Computed values

In4PAs2Sb (No. 8); rSCAN; theoretical band gap: 0.00 eV
Ta2O4S (C2/m); r2SCANh; theoretical band gap: 0.67 eV
perovskite-type RbNbO3 (Amm2); r2SCAN; theoretical band gap: 3.08 eV
ScIn4GaN6 (No. 156), +1.5% biaxial strain in the (0001) plane, other dimensions held; LDA; theoretical band gap: 0.41 eV
PVO4 (Cmmm); HSE06 (remark: not the ground state); theoretical band gap: 0.00 eV
Ni6SiGe2 (No. 174); PBE; theoretical band gap: 0.00 eV
3R-TaS2; PBE+rVV10L; theoretical band gap: 0.00 eV
B3N2Sb (P-6m2); LAK; theoretical band gap: 0.00 eV
SnSi3 (No. 156), at 2 GPa; WC; theoretical band gap: 0.00 eV
Ir2Ni6TaSi3 (No. 6); PBEsol; theoretical band gap: 0.00 eV
Na6SbBi (No. 187), on the lattice of Na6AsBi; HSE06; theoretical band gap: 0.67 eV
MgSc2Si2 (P4mm); PBE; theoretical band gap: 0.00 eV